When Mo6SiGe (Pm-3) is calculated with DFT (r2SCAN), the V/N is 14.9 A^3/atom.